Computed values

compound & symmetry & case & method & remark & surface energy γ [J m-2] \\
\hline
Ag2CdSnSeS3 & Cm & (010) surface & r²SCAN+rVV10 & perhaps lowered by a distortion & 0.6 \\
V7Ir & I4/mmm & (101) surface & r2SCAN meta-GGA & - & 3.1 \\
Sr2ZnGe2OSe6 (100) surface & P-42_1m, No. 113 & - & r²SCAN+rVV10 & - & 0.6 \\
HgGa2O4 (001) surface & Pnma, No. 62 & - & r2SCAN meta-GGA & - & 0.9 \\
LiCaB9 (113) surface & P4/mmm, No. 123 & - & r2SCAN meta-GGA & - & 2.0 \\
Cs3RbPtTe (010) surface & Pmn2_1, No. 31 & - & r²SCAN+rVV10 & - & 0.3 \\
Ba4CuZn3Si19 (11-20) surface & R3c, No. 161 & - & r2SCAN meta-GGA & - & 0.9 \\
NaGaSnP2 (0001) surface & R3m, No. 160 & - & r²SCAN+rVV10 & may be polar & 0.6 \\
OsAs4 (10-1) surface & P2_1/c, No. 14 & - & r²SCAN+rVV10 & may be polar & 1.2 \\
HfCu3 & P63/mmc & (11-20) surface & r2SCAN meta-GGA & - & 1.9 \\
Ti2Co3Ni3 & P-6m2 & (10-13) surface & r2SCAN meta-GGA & - & 2.5 \\
Sm6Os5Be7 (0001) surface & P6_3/mcm, No. 193 & - & r2SCAN meta-GGA & perhaps lowered by a distortion & 1.2 \\
ZnAl2GeAs4 (110) surface & Cmc2_1, No. 36 & - & r2SCAN meta-GGA & - & 0.6 \\
Na4InO & F-43m & (111) surface & r2SCAN meta-GGA & perhaps lowered by a distortion & 0.2 \\
rhombohedral K2Sn2O3 (0001) surface & R-3m, No. 166 & - & r2SCAN meta-GGA & - & 0.3 \\
ZrNi2Si2 & I4/mmm & (112) surface, no spin & r2SCAN meta-GGA & - & 2.1 \\
Cs4CdSb4As10 (20-1) surface & C2, No. 5 & - & r²SCAN+rVV10 & - & 0.2 \\
Sc2SiSb (010) surface & Cmcm, No. 63 & - & r2SCAN meta-GGA & - & 0.4 \\
Nb5Ru3 (110) surface & Im-3m, No. 229 & - & r2SCAN meta-GGA & - & 2.4 \\
MnGe (10-12) surface & P6_3/mmc, No. 194 & - & r2SCAN meta-GGA & - & 1.3 \\
Ta3Ni2Si (331) surface & Fd-3m, No. 227 & no spin & r2SCAN meta-GGA & - & 2.9 \\
K12BiNb3O16 & R3m & (13-41) surface & r2SCAN meta-GGA & - & 0.4 \\
Y3InS (203) surface & Pnma, No. 62 & - & r²SCAN+rVV10 & - & 1.2 \\
Pb2GaTaO6 (02-21) surface & R3, No. 146 & - & r2SCAN meta-GGA & - & 0.9 \\